Simulation summary

learned potential, on a structure that it relaxed and DFT didn't run on Ir2LaAs2 (P4/nmm, no. 129), (100) face finished: E_ads(C) (MLIP relaxation and energy) = 2.57 eV, CH3 adsorption energy from relaxation with a machine-learned potential = 0.11 eV, ΔE_C* − ΔE_CH3* (ML potential, structure optimized with the same potential) = 2.46 eV